{"compound": "CoPdAs", "space_group": "F-43m", "system": "on the lattice of RuPdAs", "method": "HSE06", "spin polarization P close to the Fermi level [%]": -8.07, "maximum site-projected spin moment [μB]": 1.848}
{"compound": "PbGe3Si", "space_group": "Imm2", "system": "[010] axis strained uniaxially by -3%", "method": "HSE06", "D(E) averaged from about 0.2 eV below to about 0.2 eV above E_F [states/eV per atom]": 0.040, "energy difference ΔE with respect to the unstrained lattice [meV per atom]": 7.800, "stress along the uniaxial loading direction (positive for tension) [GPa]": -3.293}
{"compound": "Hg6S5Te", "space_group": "P3m1", "method": "Stillinger-Weber (force field)", "bulk modulus B [GPa]": 63}
{"compound": "ScCdAg2", "space_group": "P4mm", "method": "vdW-DF2", "D(E) averaged from about 0.2 eV below to about 0.2 eV above E_F [states/eV per atom]": 0.795, "⟨v_F⟩ [10⁵ m/s]": 3.259}
{"compound": "Mg4HgZnO6", "space_group": "P-3m1", "method": "r²SCAN", "effective mass of electrons [m₀]": 0.53}
{"compound": "Al2Ge2O7", "space_group": "C2/m", "method": "SevenNet-l3i5 (machine-learned potential)", "bulk modulus B [GPa]": 160}
{"compound": "InPS3", "space_group": "Cmc2_1", "method": "r2SCAN+D3(BJ)", "density ρ [g/cm3]": 3.864, "average nearest-neighbor distance [Å]": 2.347, "cell length a [Å]": 3.649, "cell length b [Å]": 18.55, "unit-cell parameter c [Å]": 6.146, "avg. NN distance at the P site (3 neighbors) [Å]": 2.267}
{"compound": "CsAuZrF6", "space_group": "C2", "method": "PBEsol", "frequency of the lowest Γ-point optical mode (negative values denote imaginary frequencies) [1/cm]": -157.8, "⟨ε_∞⟩": 2.293, "polarization-averaged long-wavelength refractive index": 1.514}